When the Ti/o-Hf₀.₅Zr₀.₅O₂/Ti stack in short circuit ((001)-oriented Pca2_1 film, (0001)-oriented metal) (8 cation planes thick, ordered alloy, hcp Ti strained to fit the film, abrupt single-domain model, polarization counted from cubic fluorite, polarized from bottom to top, with one O moved from the film's outermost layer into the electrode at the bottom interface, one per 79 Å², neutral cell) is calculated with PBEsol with a finer k-mesh on r²SCAN+rVV10 geometries (remark: the same calculation in r2SCAN+rVV10 missed its lab check; the film became distorted at an interface), the energy to remove that O from the film and insert it into the electrode is 0.04 eV.
When an O atom (bonded to 2 Ga and 2 Zn; 3.83 Å from the defect) at an O vacancy holding one H (charge +1; as H on metal; the missing O was bonded to 3 Ga; nearest metals Ga at 1.6 Å, Ga at 1.9 Å, Ga at 3.0 Å, Ga at 3.2 Å and Ga at 3.6 Å) in Ga-Zn-O in the amorphous phase (Ga:Zn at. ratio 5:1) is calculated with DFT-r2SCAN (remark: such values missed their lab check; a learned potential made the glass; includes a lasting rearrangement of the glass), the electric quadrupole coupling constant C_Q of the O-17 nucleus is 4.24 MHz and the asymmetry parameter of the nuclear quadrupole interaction is 0.85.
We ran DFT-r2SCAN on an In atom (bonded to 5 O and 1 H; to 5 O without the defect; 1.93 Å from the defect) at an O vacancy with one H 3.9 Å away (charge +1; as H on metal; the missing O was bonded to 1 In and 3 Zn; the metals nearest to the vacant site are Zn at 2.0 Å, Zn at 2.1 Å, Zn at 2.4 Å, In at 2.5 Å and In at 3.0 Å) in amorphous In-Ga-Zn-O (In:Ga:Zn = 3:1:1) (remark: such values missed their lab check, which had only other elements; a learned potential made the glass) and found that its C_Q (e²qQ/h) of ¹¹⁵In is 262 MHz and its asymmetry parameter of the nuclear quadrupole interaction is 0.41.
We ran r²SCAN on HSE06 geometries on P on Si's site next to Y on Hf's site in HfSiO4 (I41/amd) (charge +1, spin 1/2, about Cs symmetry, nucleus: Y with 8 O at 2.19 to 2.48 Å, part of the defect, 2.48 Å from the atom with the most spin) (remark: the isotropic part lacks core polarization) and found that its isotropic hyperfine constant a of yttrium-89 is 2.15 MHz and its Y-89 axial HFCC b (A∥ = a_iso + 2b) is 0.07 MHz.
We ran rev-vdW-DF2 on atomic Br on Al-terminated Al₃Ti(110) with 8.6 Br per nm² preadsorbed (1.4 nm² cell) (remark: this method missed its lab check on clean surfaces; the surface itself rearranges; the layer rearranges into a lower form than its reference; an adsorbed state may be short-lived; the layer has a lower arrangement that the search missed; may include a further rebuilding of the surface) and found that its adsorption energy, with more negative values meaning stronger binding is -1.69 eV and its adsorption energy relative to that on the clean surface (positive = destabilized) is 1.53 eV.
We ran HSE06-D3(BJ)//r²SCAN+rVV10 on the etch step *Al + *OH + HI(g) → *Al-I + H2O(g) (HI turning OH into H2O) on amorphous Al₂O₃ with an OH coverage of 7.2 nm⁻² (1.11 nm² cell) (remark: not checked against measurements; a higher saddle may lie on the way; a lower path may exist; one patch of a glass that a learned potential made; other bonds change too; the saddle covers only a later part of the step; the saddle covers only part of the step; the surface is metastable, as it has a lower form) and found that its reverse barrier from the adsorbed products is 0.05 eV.
We ran LAK on r²SCAN geometries on an In atom (bonded to 5 O and 1 H; to 6 O without the defect; 2.20 Å from the defect) at interstitial H (charge -1; as H on metal; nearest metals In at 2.1 Å, In at 2.2 Å, In at 2.4 Å, In at 2.5 Å and In at 3.2 Å) in amorphous In₂O₃ (remark: such values missed their lab check, which had only other elements; a learned potential made the glass; usually not the lowest form at this charge; includes a lasting rearrangement of the glass) and found that its C_Q (e²qQ/h) of ¹¹⁵In is -195 MHz.
When an O atom (neighbours Ga at 1.97 Å (which has 5 O), Zn at 1.97 Å (4 O), Zn at 1.99 Å (4 O), Zn at 2.08 Å (5 O)) in Ga-Zn-O in the amorphous phase (Ga:Zn at. ratio 1:2) (defect-free, quenched sample 3, 1 eV broadening, energy scale calibrated to ZnO's measured peak) is calculated with r²SCAN with a full core hole (remark: such values missed their lab check; a learned potential made the glass), the photon energy at which the O K-edge absorption cross section first reaches 0.25 Mb is 532.38 eV, the spectral centroid Ec of the oxygen K-edge absorption in the range 528 to 548 eV is 538.64 eV, the energy of the 1st of 2 peaks in the oxygen K-edge X-ray absorption spectrum is 535.1 eV and the energy of the 2nd of 2 peaks in the O K-edge XANES is 544.5 eV.